Computed values

Calculations on an O atom (bonded to 1 In and 2 Ga; 2.38 Å from the defect) at an O vacancy holding one H (charge -1; as H on metal; the missing O was bonded to 3 Ga; nearest metals Ga at 1.6 Å, Ga at 1.8 Å, Ga at 2.5 Å, Ga at 3.4 Å and Ga at 3.6 Å) in amorphous ternary oxide containing indium and gallium in a mole ratio of 1 to 5 with DFT (r2SCAN) (remark: such values missed their lab check; a learned potential made the glass; metals trap two of the electrons, and in HSE06 such forms are almost never as stable as charge +1; the sign means little, as η is near 1) yield a quadrupole coupling C_Q of ¹⁷O of 4.63 MHz and a field-gradient asymmetry η of 0.91. Calculations on an ordered monolayer of the thiol C6HF5S (R-SH → RS* + ½ H2, R = pentafluorophenyl) on clean iridium (111) surface (3.14 molecules per nm², 2 per cell) with rev-vdW-DF2 (remark: this kind of calculation missed its lab check; a ring has leant over, and binds through its carbons) yield a monolayer thickness (from the uncoated surface's top atom to the molecules', not counting H) of 6.0 Å. With r2SCAN on r2SCAN+rVV10 geometries, we obtain for a surface Cu atom (bonded to 9 Cu, and to F of the adsorbate; 0.1 Å above the adsorbate-free surface's top heavy atom; one of 7 alike) beside the adsorbed product of the step MoF6 → MoF5* + F* on bare Cu(111) surface (coverage 1.14 per nm²) (remark: may be in another magnetic state; the product may have lower forms) a Bader charge of Cu (ground state) of 0.20 e, a Bader charge of Cu (with the core hole, counting its charge) of 0.70 e and a range of the initial-state Cu 2p3/2 shifts over the like atoms (highest less lowest) of 0.39 eV. Calculations on La migration by the vacancy mechanism in Mo3Si (Pm-3n) (on Mo's site, paired with a vacancy of Mo) with optB86b-vdW on r2SCAN geometries (remark: not checked against measurements) yield a solute-vacancy binding energy (positive if they attract) of 2.96 eV. Calculations on cobalt atoms randomly occupying aluminum lattice sites in cubic Al (#225) (12.0 per 100 lattice sites, begun with parallel moments) with r2SCAN on PBEsol geometries (remark: this functional tends to overestimate metals' moments) yield a density of states at the Fermi level of 0.40 states/(eV atom). Calculations on manganese incorporated on the indium sublattice (Mn_In) in zinc-blende InP (net spin 4 μB at charge 0 and 5 μB at charge -1) with DD-r2SCAN (remark: depends on the cell's size; such barriers missed their lab check, and real ones can be far lower) yield a Marcus capture barrier (hole capture at charge -1) of 0.12 eV. With hybrid DFT (HSE06), we obtain for F on O's site next to N on O's site in theta-Al2O3 (C2/m) (charge -1, spin 1/2, on the O site with 3 Al at a mean 1.83 Å and the O site with 4 Al at a mean 1.93 Å, about C1 symmetry) (remark: this charge is never the stable one) a net spin on all the Al atoms of 0.56 electrons, a net spin on all the F atoms of 0.08 electrons, a net spin on all the N atoms of 0.00 electrons and a net spin on all the O atoms of 0.36 electrons. With B3LYP-D4/C-PCM with 12 explicit outer waters, we obtain for [VO(H2PO4)(H2O)4]⁺(aq) (octahedral, doublet, ligand bound by 1 phosphoryl O, protonated at phosphoryl O ×2; ligand, in any protonation state: phosphate) a mean bond length from V to the ligand's phosphoryl O of 1.977 Å, a mean bond length from V to oxo of 1.584 Å, a mean bond length from V to water of 2.147 Å, a number of hydrogen bonds donated to the outer waters of 8 and a number of hydrogen bonds accepted from the outer waters of 3. With DFT (r2SCAN), we obtain for polar o-HfO2 with 6.25% of the cations replaced by Ag and 4.69% of the O sites left vacant as compensation (stress-free, one quasi-random Hf30Ag2O61 cell) (remark: not checked against measurements) a mean optical permittivity of 4.69. Calculations on an O atom (bonded to C; one of 2 alike) of intact adsorbed Co(CO)3(NO) on amorphous HfO2 with 6.7 OH per nm² (coverage 0.84 per nm²) with HSE06 ΔSCF on r2SCAN+rVV10 geometries (remark: its lab check passed, but had no case like this; one small patch, and a learned potential made the glass; less sure, as electrons probably drifted into a level that the hole pulls down) yield a core-level O 1s binding energy (from the vacuum level of the adsorbate-free surface, calibrated to one measured line) of 539.26 eV and a core-level O 1s binding-energy shift (relative to the substrate's own line) of 4.91 eV. With DD-PBE0 on HSE06 geometries, we obtain for Cl on O's site next to interstitial O in monoclinic ZrO2 (P21/c) (charge -2, spin 1/2, on the O site with 3 Zr at a mean 2.09 Å, about C1 symmetry, nucleus: Zr with 7 O at 2.05 to 2.28 Å, 5.63 Å from the atom with the most spin) (remark: hardly checked against measurements for such a metal; the orbital term is left out, and may be large; the isotropic part lacks core polarization) an axial ⁹¹Zr hyperfine coupling b (A∥ = a + 2b) of 0.26 MHz. Calculations on Al on Y's site next to Ca on Y's site in cubic Y2O3 (Ia-3) (charge 0, spin 1/2, on the Y site with 6 O at a mean 2.28 Å and the Y site with 6 O at a mean 2.28 Å, about C1 symmetry, nucleus: Y with 6 O at 2.23 to 2.38 Å, 2.28 Å from the atom with the most spin) with hybrid DFT (HSE06) (remark: a lower, rearranged state exists; the isotropic part lacks core polarization) yield an isotropic ⁸⁹Y hyperfine coupling a of 6.79 MHz and an axial ⁸⁹Y hyperfine coupling b (A∥ = a + 2b) of 0.09 MHz. With optB88-vdW//rev-vdW-DF2, we obtain for O-precovered Ru(10-15) (8.9 × 10¹⁴ O cm⁻²): O2* → 2 O* (1.35 nm² cell) (remark: not checked against measurements; the layer rearranges into a higher form than its reference, and a lower one may exist; the search may have missed a lower arrangement of the layer) a reaction energy (each species adsorbed separately) of -2.17 eV. Calculations on the transition state of the gas-phase protolysis MoCp2Cl2 + HI → MoCpCl2I + CpH (singlet path, step 2 of 2) with ωB97X-D3(BJ) yield a H-C distance (bond that the reaction forms) of 1.10 Å and a H-C Mayer bond order (bond that the reaction forms) of 0.89. With DD-PBE0 on HSE06 geometries, we obtain for the germanium-cadmium pair (Ge_Ga–Cd_Ga) in alpha-GaN (charge +1, spin 1/2, about C1 symmetry, nucleus: N with 3 Ga at 1.94 to 1.95 Å and 1 Cd at 2.27 Å, with the most spin) an isotropic ¹⁴N hyperfine coupling a of 17.3 MHz, an axial ¹⁴N hyperfine coupling b (A∥ = a + 2b) of 24.3 MHz, a quadrupole coupling eQVzz/h of ¹⁴N of 3.21 MHz and a net spin on the atom (in its Voronoi cell) of 0.499 electrons. Calculations on the product complex of the gas-phase ligand exchange Ir(CH3)3F3 + Al(CH3)3 → Ir(CH3)4F2 + Al(CH3)2F (doublet) with ωB97M-V//ωB97X-D3(BJ) (remark: not checked against measurements; strong spin-orbit coupling is left out) yield an enthalpy at 298 K relative to the separated reactants of -317.2 kJ/mol.